{"compound": "an isolated pair of neutral C and W atoms", "system": "lowest electronic state found, spin-unrestricted", "method": "scalar-relativistic r²SCAN", "remark": "spin-contaminated, so the true ground state's may differ", "net number of unpaired electrons at 1 Å": 2, "net number of unpaired electrons at 1.1 Å": 2}
{"compound": "Br + Sr system (two neutral atoms in free space)", "system": "lowest electronic state found, unrestricted calculation", "method": "scalar-relativistic r²SCAN", "net number of unpaired electrons at 0.7 Å": 1, "net number of unpaired electrons at 0.8 Å": 1, "net number of unpaired electrons at 0.9 Å": 1, "net number of unpaired electrons at 1 Å": 3, "net number of unpaired electrons at 1.1 Å": 3, "net number of unpaired electrons at 1.2 Å": 3}
{"compound": "Na + Ti system (two neutral atoms in free space)", "system": "lowest electronic state found, unrestricted calculation", "method": "scalar-relativistic r²SCAN", "net number of unpaired electrons at 2.6 Å": 3}
{"compound": "Be + In system (two neutral atoms in free space)", "system": "lowest electronic state found, unrestricted calculation", "method": "scalar-relativistic r²SCAN", "net number of unpaired electrons at 1.5 Å": 3, "net number of unpaired electrons at 1.6 Å": 3, "net number of unpaired electrons at 1.8 Å": 3, "net number of unpaired electrons at 2.2 Å": 1, "net number of unpaired electrons at 2.4 Å": 1}
{"compound": "Ne + Ru system (two neutral atoms in free space)", "system": "lowest electronic state found, unrestricted calculation", "method": "scalar-relativistic CCSD(T)", "remark": "unlike r2SCAN's", "net number of unpaired electrons at 0.25 Å": 0.00}
{"compound": "Be + K system (two neutral atoms in free space)", "system": "lowest electronic state found, unrestricted calculation", "method": "scalar-relativistic Hartree-Fock", "remark": "unlike r2SCAN's", "net number of unpaired electrons at 0.1 Å": 5, "net number of unpaired electrons at 1.8 Å": 3}
{"compound": "Li + Kr system (two neutral atoms in free space)", "system": "lowest electronic state found, unrestricted calculation", "method": "scalar-relativistic r²SCAN", "net number of unpaired electrons at 1.4 Å": 1, "net number of unpaired electrons at 1.5 Å": 1, "net number of unpaired electrons at 1.6 Å": 1, "net number of unpaired electrons at 1.8 Å": 1, "net number of unpaired electrons at 2 Å": 1, "net number of unpaired electrons at 2.2 Å": 1}
{"compound": "an isolated pair of neutral N and Te atoms", "system": "lowest electronic state found, spin-unrestricted", "method": "scalar-relativistic r²SCAN", "net number of unpaired electrons at 0.45 Å": 3, "net number of unpaired electrons at 0.5 Å": 3, "net number of unpaired electrons at 0.6 Å": 3, "net number of unpaired electrons at 0.7 Å": 1, "net number of unpaired electrons at 0.8 Å": 1, "net number of unpaired electrons at 0.9 Å": 3}
{"compound": "Zr + Cd system (two neutral atoms in free space)", "system": "lowest electronic state found, unrestricted calculation", "method": "scalar-relativistic CCSD(T)", "remark": "unlike r2SCAN's", "net number of unpaired electrons at 0.5 Å": 4, "net number of unpaired electrons at 2.8 Å": 2}
{"compound": "K + Hg system (two neutral atoms in free space)", "system": "lowest electronic state found, unrestricted calculation", "method": "scalar-relativistic r²SCAN", "net number of unpaired electrons at 0.3 Å": 1, "net number of unpaired electrons at 0.35 Å": 1, "net number of unpaired electrons at 0.4 Å": 1, "net number of unpaired electrons at 0.45 Å": 1, "net number of unpaired electrons at 0.5 Å": 3, "net number of unpaired electrons at 0.6 Å": 3}
{"compound": "In + Hg system (two neutral atoms in free space)", "system": "lowest electronic state found, unrestricted calculation", "method": "scalar-relativistic r²SCAN", "net number of unpaired electrons at 1 Å": 1, "net number of unpaired electrons at 1.1 Å": 1, "net number of unpaired electrons at 1.2 Å": 3, "net number of unpaired electrons at 1.3 Å": 3, "net number of unpaired electrons at 1.4 Å": 3, "net number of unpaired electrons at 1.5 Å": 1}
{"compound": "an isolated pair of neutral Rb atoms", "system": "lowest electronic state found, spin-unrestricted", "method": "scalar-relativistic CCSD(T)", "remark": "unlike r2SCAN's", "net number of unpaired electrons at 0.3 Å": 0.00, "net number of unpaired electrons at 1 Å": 0.00, "net number of unpaired electrons at 1.2 Å": 2, "net number of unpaired electrons at 1.3 Å": 0.00}
{"compound": "Ru + Bi system (two neutral atoms in free space)", "system": "lowest electronic state found, unrestricted calculation", "method": "scalar-relativistic PBE0", "remark": "unlike r2SCAN's", "net number of unpaired electrons at 0.9 Å": 1}
{"compound": "an isolated pair of neutral P and Os atoms", "system": "lowest electronic state found, spin-unrestricted", "method": "scalar-relativistic r²SCAN", "net number of unpaired electrons at 0.25 Å": 1, "net number of unpaired electrons at 0.3 Å": 3, "net number of unpaired electrons at 0.35 Å": 3, "net number of unpaired electrons at 0.4 Å": 1, "net number of unpaired electrons at 0.45 Å": 1, "net number of unpaired electrons at 0.5 Å": 1}
{"compound": "Sr + Te system (two neutral atoms in free space)", "system": "lowest electronic state found, unrestricted calculation", "method": "scalar-relativistic Hartree-Fock", "remark": "unlike r2SCAN's", "net number of unpaired electrons at 0.45 Å": 4}
{"compound": "Ru + Ag system (two neutral atoms in free space)", "system": "lowest electronic state found, unrestricted calculation", "method": "scalar-relativistic r²SCAN", "remark": "spin-contaminated, so the true ground state's may differ", "net number of unpaired electrons at 0.5 Å": 1, "net number of unpaired electrons at 0.6 Å": 1}
{"compound": "K + Pd system (two neutral atoms in free space)", "system": "lowest electronic state found, unrestricted calculation", "method": "scalar-relativistic r²SCAN", "net number of unpaired electrons at 2 Å": 1, "net number of unpaired electrons at 2.2 Å": 1}
{"compound": "Al + P system (two neutral atoms in free space)", "system": "lowest electronic state found, unrestricted calculation", "method": "scalar-relativistic ωB97M-V", "remark": "unlike r2SCAN's", "net number of unpaired electrons at 0.125 Å": 2, "net number of unpaired electrons at 0.4 Å": 2}
{"compound": "an isolated pair of neutral Sn and Te atoms", "system": "lowest electronic state found, spin-unrestricted", "method": "scalar-relativistic r²SCAN", "net number of unpaired electrons at 1.5 Å": 0.00, "net number of unpaired electrons at 1.6 Å": 0.00, "net number of unpaired electrons at 1.8 Å": 0.00, "net number of unpaired electrons at 2 Å": 0.00, "net number of unpaired electrons at 2.2 Å": 0.00, "net number of unpaired electrons at 2.4 Å": 0.00}
{"compound": "Al + Hf system (two neutral atoms in free space)", "system": "lowest electronic state found, unrestricted calculation", "method": "scalar-relativistic r²SCAN", "remark": "spin-contaminated, so the true ground state's may differ", "net number of unpaired electrons at 2.2 Å": 3, "net number of unpaired electrons at 2.4 Å": 3}
{"compound": "Pd + W system (two neutral atoms in free space)", "system": "lowest electronic state found, unrestricted calculation", "method": "scalar-relativistic r²SCAN", "net number of unpaired electrons at 0.4 Å": 4, "net number of unpaired electrons at 0.45 Å": 4, "net number of unpaired electrons at 0.5 Å": 4, "net number of unpaired electrons at 0.6 Å": 6, "net number of unpaired electrons at 0.7 Å": 6, "net number of unpaired electrons at 0.8 Å": 4}
{"compound": "an isolated pair of neutral Mn and W atoms", "system": "lowest electronic state found, spin-unrestricted", "method": "scalar-relativistic ωB97M-V", "remark": "unlike r2SCAN's", "net number of unpaired electrons at 0.7 Å": 1}
{"compound": "Ca + Fe system (two neutral atoms in free space)", "system": "lowest electronic state found, unrestricted calculation", "method": "scalar-relativistic LDA", "remark": "unlike r2SCAN's", "net number of unpaired electrons at 1.4 Å": 0.00, "net number of unpaired electrons at 2.2 Å": 2}
{"compound": "V + Nb system (two neutral atoms in free space)", "system": "lowest electronic state found, unrestricted calculation", "method": "scalar-relativistic ωB97M-V", "remark": "unlike r2SCAN's", "net number of unpaired electrons at 1.5 Å": 0.00, "net number of unpaired electrons at 1.8 Å": 2}